Computed values

GAM gives LaAu4ZnIn [I-4m2] a formation energy per atom of -0.35 eV per atom.